* TaPb₂RuO₆ (Fm-3m, cubic), (111)-plane biaxial strain: -1%: PET-OMat-S (machine-learned potential) energy relative to the unstrained cell 1.837 meV/atom, mean in-plane stress, positive in tension -2.263 GPa
* TaLi₂SbO₆ (R3, rhombohedral), (11-20)-plane biaxial strain: +2.4%: SevenNet-0 (machine-learned potential) energy relative to the unstrained cell 10.57 meV/atom, mean in-plane stress, positive in tension 6.318 GPa
* Al₂ScN₃ (P3m1, trigonal), (0001)-plane biaxial strain: +1%: PBE energy relative to the unstrained cell 2.682 meV/atom, mean in-plane stress, positive in tension 3.522 GPa
* Pd2Ni2SiGe3 (Pm), +3% biaxial strain in the (001) plane, other dimensions held: SevenNet-l3i5 (machine-learned potential) energy relative to the unstrained cell 21.63 meV/atom, mean in-plane stress, positive in tension 7.165 GPa
* CdTi2SnO6 (R3), +5.4% shear strain between [0001] and [11-20]: PBEsol energy relative to the unstrained cell 3.520 meV/atom, shear stress 1.646 GPa
* AlGa₂PAs₂ (C2, monoclinic), (001)-plane biaxial strain: +0.75%: MACE-MPA-0 (machine-learned potential) energy relative to the unstrained cell 0.869 meV/atom, mean in-plane stress, positive in tension 0.815 GPa
* Ni₃CoSi₈ (Pm-3m, cubic), (110)-plane biaxial strain: +0.8%: SevenNet-0 (machine-learned potential) energy relative to the unstrained cell 0.645 meV/atom, mean in-plane stress, positive in tension 1.013 GPa
* ordered InSe₀.₇₅S₀.₂₅, nanosheet, isotropic in-plane strain of +1.6%: PBE energy relative to the unstrained cell 3.429 meV/atom, mean in-plane stress, positive in tension 0.969 N/m
* ordered Sn₀.₁Si₀.₄Ge₀.₅ (Cm, monoclinic), +4.5% [001] uniaxial strain, lateral dimensions fixed: LDA energy relative to the unstrained cell 21.86 meV/atom, uniaxial stress, positive in tension 6.893 GPa
* Bi₅SbSe₆ (P3m1, trigonal), [1-100], [0001] shear strain component = +4.5%: PET-OMat-S+D3(BJ) (machine-learned potential) energy relative to the unstrained cell 5.383 meV/atom, shear stress 1.395 GPa
* ordered Ba₀.₅Sr₀.₅TiO₃ (Fm-3m, cubic), (001)-plane biaxial strain: -1.2%: PBEsol energy relative to the unstrained cell 4.313 meV/atom, mean in-plane stress, positive in tension -4.722 GPa
* TaAs₂ (C2/m, monoclinic), (010)-plane biaxial strain: -0.8%: PW91 energy relative to the unstrained cell 2.314 meV/atom, mean in-plane stress, positive in tension -2.511 GPa
* PbSnTe2 (P4/mmm), +1.6% uniaxial strain along [001]: PBEsol energy relative to the unstrained cell 3.086 meV/atom, uniaxial stress, positive in tension 1.870 GPa
* CoAu2Cu (C2/m), -1% biaxial strain in the (100) plane: SevenNet-0 (machine-learned potential) energy relative to the unstrained cell 2.147 meV/atom, mean in-plane stress, positive in tension -2.352 GPa
* NbAlSr₂O₆ (P4/mmm, tetragonal), (001)-plane biaxial strain: -1.6%: LDA energy relative to the unstrained cell 8.433 meV/atom, mean in-plane stress, positive in tension -7.319 GPa
* In5GaPAs5 (P3m1), +0.75% biaxial strain in the (0001) plane: PBEsol energy relative to the unstrained cell 1.097 meV/atom, mean in-plane stress, positive in tension 0.895 GPa